compound  symmetry  system  theory  result
Zr6TiTe2  P-62m  -  GGA-PBE  formation energy -0.42 eV/atom
Y3Sc2AlN6  P3m1  ordered P3m1 structure with 7% unlike-atom pairs  GGA-PBEsol  density of states within about 0.4 eV of the Fermi level 0.039 states/eV per atom